HSE06 on r2SCAN geometries predicts that a Ga atom (neighbours O at 1.82, 1.84, 1.85 and 1.92 Å; nearest metal In at 3.03 Å; 2.58 Å from the defect) at interstitial H (charge 0; as H on metal; nearest metals Zn at 1.8 Å, Ga at 2.5 Å, Ga at 2.6 Å, Ga at 2.8 Å and Zn at 2.9 Å) in InGaZnO4 (amorphous) (remark: a learned potential made the glass; the structure isn't a minimum in HSE06; this method's Ga and In couplings were 30 to 70% too small in two measured radicals; the isotropic part lacks core polarization; this form is never the stable one in HSE06) has an isotropic ⁶⁹Ga hyperfine coupling of -35.0 MHz, a principal ⁶⁹Ga hyperfine value (smallest in size) of -33.9 MHz, a principal ⁶⁹Ga hyperfine value (middle in size) of -34.6 MHz and a principal ⁶⁹Ga hyperfine value (largest in size) of -36.4 MHz.
HSE06 on r2SCAN geometries predicts that a Ga atom (neighbours O at 1.82, 1.86, 1.92, 1.99 and 2.21 Å; nearest metal Ga at 3.09 Å; 4.5 Å from the defect) at an O vacancy (charge +1; the missing O was bonded to 3 Ga; nearest metals Ga at 1.8 Å, Ga at 1.8 Å, Ga at 2.8 Å, Ga at 3.1 Å and Ga at 3.6 Å) in Ga2O3 (amorphous) (remark: not checked against measurements; a learned potential made the glass; this method's Ga and In couplings were 30 to 70% too small in two measured radicals; the isotropic part lacks core polarization; this form is never the stable one in HSE06) has an isotropic ⁶⁹Ga hyperfine coupling of 71.1 MHz, a principal ⁶⁹Ga hyperfine value (smallest in size) of 68.5 MHz, a principal ⁶⁹Ga hyperfine value (middle in size) of 68.8 MHz and a principal ⁶⁹Ga hyperfine value (largest in size) of 76.1 MHz.